Simulation summary

## Mn3Sn (P63/mmc, No. 194), arsenic on the tin site (AsSn), substituted fraction x = 1/6
HSE06 results
density of states within about 0.4 eV of the Fermi energy: 0.490 states/eV per atom
electron spin polarization in an energy window around E_F: -55.49 %
total magnetic moment per cell: 76.13 μB
maximum atom-resolved spin moment: 4.302 μB

## Ti2Mo3Si4 (P21/c, No. 14), (1 0 0) surface plane, 12.3 Å thick layer
r2SCAN+SOC results
remark: doubtful: it includes the strain energy of another functional's geometry
γ_surf: 1.93 J/m2

## Cu2SiSSe2 (Cmc21, No. 36), (1 0 0) surface plane, 5.7 Å thick layer
r2SCAN results
conduction band minimum below the vacuum level: 3.70 eV

## cesium hexafluorobromate (R-3m, No. 166), chlorine on the bromine site (ClBr), substituted fraction x = 1/4
HSE06 results
theoretical largest gap near E_F: 4.600 eV
theoretical occupied-unoccupied gap: 4.600 eV

## TaCuGaAl (Pmmm), neutral Cu-on-Ta antisite, 32-atom cell, from the pure elements
PBEsol results
defect formation energy: 1.16 eV

## KNa2Ag3P2 (R-3m, No. 166), neutral potassium monovacancy (VK), 32-atom cell, μ_i = μ_i(pure element)
vdW-DF3-opt2 results
remark: doubtful: it includes the strain energy of another functional's geometry
defect formation energy: 1.98 eV

## Ba2Sc2O5 (C2/c, No. 15), hydrogen on the oxygen site (HO) (site 2 of 4), substituted fraction x = 1/20
r2SCAN results
maximum atom-resolved spin moment: 0.035 μB

## V3Mo (Immm, No. 71), (1 0 0) surface plane, 9.0 Å thick layer
r2SCAN results
average nearest-neighbour interatomic distance: 2.493 Å
vertical distance between the film's topmost and bottommost nuclei: 7.468 Å
smallest interatomic separation: 2.369 Å